## pair of neutral Ru and Pt atoms in vacuum, lowest electronic state found, relative to the separate atoms
scalar-relativistic MP2 results
remark: not checked against measurements; lacks spin-orbit coupling, which matters here
interatomic potential energy U(r) at r = 2 Å: -2.598 eV

## individual Bi atom on a free-standing 1H-WS<sub>2</sub> membrane with a single-atom W vacancy, where it lands, in a periodic sheet of 80 atoms
r²SCAN+rVV10 results
highest occupied level relative to vacuum on the atom side: -4.99 eV
LUMO energy relative to the vacuum level on the atom's side: -4.46 eV

## atomic H adsorbed on Si(111), with one Cl on each top Si atom, coverage 0.87 per nm²
r²SCAN+rVV10 results
remark: at best metastable, as a reacted form is lower in r2SCAN+rVV10; a bond of the surface opens
vacuum energy level shift on adsorption: -0.01 eV
adsorbate spin magnetic moment from Hirshfeld partitioning (absolute value): 0.05 μB

## second transition state in the aqueous cleavage of the Si-N bond of Si(NHSiH3)(NH2)2-NHSiH3 (a cluster model of silicon nitride) by F⁻, 3 further explicit waters, etchant at 1 mol/L, associative path; at this point: H transfer
B3LYP-D4/C-PCM results
distance between the central Si and the leaving N: 1.962 angstrom
imaginary frequency magnitude: 999 cm-1

## aqueous cleavage of the Si-Si bond of Si(SiH3)(CH3)(OH)-SiH3 (a cluster model of silicon with carbon) by HF, 3 further explicit waters, etchant at 1 mol/L, an alternative to the lowest path found, direct path with no adduct
DLPNO-CCSD(T)/CBS//B3LYP-D4 plus ωB97M-V/SMD solvation results
remark: this method missed its lab check
largest free energy barrier at 25 °C measured from the reactants or any preceding minimum: 103.2 kJ/mol

## α-alumina (R-3c), O vacancy defect, charge -1, spin 1/2, about C1 symmetry, nucleus: Al with 5 O at 1.83 to 2.05 Å, 3.61 Å from the atom with the most spin
DD-PBE0 on HSE06 geometries results
remark: this charge is never the stable one; the isotropic part lacks core polarization
isotropic component of the aluminum-27 hyperfine interaction: 530 MHz
axial hyperfine coupling constant b of ²⁷Al with A∥ = a + 2b: 22.7 MHz

## H<sub>2</sub>O + Br → HBr + OH reaction with all species adsorbed on Mo(110)
rev-vdW-DF2 results
remark: this method missed its lab check
E<sub>TS</sub> − E<sub>IS</sub>, with the reactants adsorbed separately as the initial state: 1.36 eV

## freestanding (-101)-oriented monoclinic Hf<sub>0.5</sub>Zr<sub>0.5</sub>O<sub>2</sub> (P21/c) thin film with a thickness of 5 cation layers, Hf and Zr in alternate planes, bare
one-shot HSE06 on r²SCAN+rVV10 orbitals and geometries results
remark: not checked against measurements; the k-mesh can miss a band edge
depth of the bulk conduction band minimum below the higher of the two surface vacuum levels: 2.39 eV
electron affinity E<sub>vac</sub> − E<sub>C</sub> (bulk E<sub>C</sub>, lower of the two faces' vacuum levels): 2.35 eV